First-principles data

Q: What does HSE06 on r2SCAN geometries give for an O atom (bonded to 3 In and 1 Ga at 2.00 to 2.40 Å) in amorphous In-Ga mixed oxide with a molar In-to-Ga ratio of 1:1 (non-defective cell, melt-quench realization 2) (remark: such values missed their lab check; a learned potential made the glass)?
A: The C_Q (e²qQ/h) of ¹⁷O is 3.22 MHz.

Q: What does rev-vdW-DF2 give for the dissociation of adsorbed Si2H6 into adsorbed SiH3SiH2 and H on Cl-precovered Rh(111) (6.0 Cl atoms per nm²) (supercell area of 1.01 nm²) (remark: this method missed its lab check on clean surfaces' barriers; it may split as it lands; the saddle has no imaginary mode on a rigid slab; the saddle is mainly another motion than the bond's breaking)?
A: The forward barrier Ea,fwd, referenced to the adsorbed reactant is 0.04 eV.

Q: What does DFT (r2SCAN) give for N on O's site with added H near the interface of amorphous Al2O3 on amorphous InGaZn4O7 (6.4 Å into the amorphous InGaZn4O7 from interface 1) (remark: one site in one model; this method missed its lab check)?
A: The O-H bond distance, charge state 0 is 0.976 Å, the oxygen–hydrogen harmonic stretching wavenumber, charge state 0 is 3523 1/cm, the anharmonic O-H stretch wavenumber, charge state 0 is 3280 1/cm, the O-D stretch frequency in the harmonic approximation, charge state 0 is 2565 1/cm and the anharmonic stretch wavenumber of the O-D bond, charge 0 is 2437 1/cm.

Task: estimate the r2SCAN+rVV10//rev-vdW-DF2 result for the surface reaction ScCl3(ads) → ScCl2(ads) + Cl(ads) on Al3Sc(111) (Al/Sc termination, Al precoverage 16.4 nm⁻²) (supercell area of 1.16 nm²) (remark: the same calculation in rev-vdW-DF2 missed its lab check on clean surfaces' barriers; the barrier may be too high, as the path starts above the reactants' lowest state; the surface itself rearranges; the layer rearranges into a lower form than its reference).
Answer: transition-state energy referenced to the vapour-phase reactant -1.70 eV and coverage-induced shift of the transition-state energy from its clean-surface value, both relative to the gas phase 0.69 eV

Q: What does RPBE//r2SCAN+rVV10 give for the reaction SiMe3Cl → C3H8ClSi* + H* (by C-H scission; SiMe3Cl = chlorotrimethylsilane) on clean (111) surface of copper (surface cell area 0.88 nm²) (remark: not checked against measurements)?
A: The ΔE_rxn (separated reactants → adsorbed products, surface annealed) is 1.53 eV.

Task: estimate the ωB97X-D3(BJ) result for the association complex formed by AlCl3 and SiH2I2 in the gas phase before they exchange ligands to yield AlCl2I and SiH2ClI (spin singlet).
Answer: entropy change from the isolated reactants at 298 K and 1 bar -152.3 J/(mol K) and Hirshfeld fragment charge (first reactant) -0.28 e

Task: estimate the rev-vdW-DF2//r2SCAN+rVV10 result for the reaction Ru(PhEt)(Et-chd·H)* + H2 → Ru(Et-chd·H)(H2)* + PhEt on a-SiO2 substrate with 4.1 OH per nm² after the Ru(PhEt)(Et-chd) precursor has reacted with a surface O-H group to give bound O-Ru(PhEt)(Et-chd·H) (surface cell area 1.45 nm²) (remark: not checked against measurements; a lower path may exist; from a constrained structure, not a true saddle; one patch of a glass that a learned potential made; the precursor's own reaction is doubtful; the slab has a lower form).
Answer: Ea from the adsorbed state 2.05 eV and ETS relative to the separated reactants 1.98 eV

Task: estimate the optB88-vdW//rev-vdW-DF2 result for TiP-type hafnium phosphide (remark: not checked against measurements).
Answer: ΔfH at T = 298 K, harmonic, referenced to Hf(s) + black P -1.326 eV per atom

Task: estimate the rev-vdW-DF2 on r2SCAN+rVV10 geometries result for free-standing monolayer h-BN with a four-atom hole (one N and its three neighbours) whose 6 rim atoms each carry one H, plus one adsorbed Ta atom (remark: the same calculation in r2SCAN+rVV10 missed its lab check).
Answer: energy at the top of the pass-through barrier, relative to the atom far from the sheet -0.33 eV and energy at the through-sheet saddle point with respect to an adatom on the defect-free sheet 0.33 eV

Q: What does PBE0-D3(BJ)//ωB97X-D3(BJ) give for the gas-phase dissociative ionization e⁻ + Mo(CO)4(SMe2) → Mo(CO)4 + Me2S⁺ + 2 e⁻ (remark: not checked against measurements)?
A: The thermochemical onset at 0 K is 9.91 eV.

Task: estimate the HSE06 ΔSCF on r2SCAN+rVV10 geometries result for a surface Al atom (bonded to 3 N and F; 1.8 Å below the adsorbate-free surface's top heavy atom; Al-N 1.86 to 1.92 Å, Al-F 1.92 Å; one of 2 alike) beside reacted HCl (split into Cl (on Al) and H (on F)) on AlN(0001) with 3/4 ML of F (1 ML = one per top-layer Al atom) (adsorbed at a surface density of 1.00 × 10¹⁴ per cm²) (remark: its lab check passed, but had no case like this; the slab has an unscreened polarization field; the slab's own field lowers the top's lines by roughly 0.55 eV against the substrate's; other products may be lower).
Answer: ΔEB(Al 2p3/2) relative to the substrate line 0.94 eV

Q: What does ωB97X-D3(BJ) give for the vapor-phase ligand metathesis of SiHCl3 with Al(C2H5)3 giving SiHCl2CH2CH3 and Al(C2H5)2Cl?
A: The internuclear separation of the reacting Si–Cl bond in the first reactant is 2.03 Å, the Mayer bond index for the Si-Cl bond that reacts in the first reactant is 1.22, the Hirshfeld charge of Si in the first reactant is 0.35 e, the second reactant's reacting Al–C bond length is 1.96 Å, the Mayer bond order (MBO) of the reactive Al–C bond in the second reactant is 1.03 and the Hirshfeld charge on Al in the second reactant is 0.57 e.

Q: What does LAK on r2SCAN geometries give for an O atom (bonded to 2 In and 2 Zn; 3.93 Å from the defect) at interstitial H (charge +1; as a hydroxyl; nearest metals Zn at 2.5 Å, Ga at 2.6 Å, Zn at 2.6 Å, In at 2.6 Å and In at 2.8 Å) in low-density amorphous InGaZnO4 (4.75 g/cm³) (remark: such values missed their lab check; a learned potential made the glass)?
A: The C_Q (e²qQ/h) of ¹⁷O is 2.81 MHz.

Q: What does r2SCAN+rVV10 give for o-Hf0.5Zr0.5O2 (Pca2₁, polar) ((111) film, +1% biaxial strain, Hf16Zr16O64 SQS cell, homogeneous polarization switching with polar and spacer layers interchanged) (remark: not checked against measurements; another path to the same state is lower)?
A: The energy barrier for polarization reversal is 86.4 meV per formula unit.

Task: estimate the LAK ΔSCF on r2SCAN geometries result for an O atom (of a hydroxyl; neighbours In at 2.16 Å (which has 5 O), In at 2.18 Å (5 O); H at 0.982 Å; 0.98 Å from the defect) at an O vacancy holding two H (charge +2; as one H on metal and a hydroxyl; the missing O was bonded to 3 In and 1 Ga; nearest metals In at 2.2 Å, In at 2.2 Å, In at 2.3 Å, Ga at 2.4 Å and In at 3.1 Å) in a-InGaZnO (In:Ga:Zn = 4:1:1) (remark: a learned potential made the glass; without the cell's charged background, about 0.2 eV higher per unit of positive charge).
Answer: O 1s core-level binding energy shift relative to the O average in the defect-free film 1.40 eV

Q: What does DFT (r2SCAN) give for an O atom (bonded to 4 Zn; 3.34 Å from the defect) at an O vacancy (charge 0; the missing O was bonded to 2 In and 2 Zn; nearest metals Zn at 1.6 Å, Zn at 1.8 Å, In at 1.9 Å, In at 2.8 Å and Zn at 2.9 Å) in amorphous In-Zn mixed oxide with a molar In-to-Zn ratio of 1:3 (remark: such values missed their lab check; a learned potential made the glass; the sign means little, as η is near 1)?
A: The C_Q (e²qQ/h) of ¹⁷O is 2.51 MHz and the quadrupolar asymmetry is 0.91.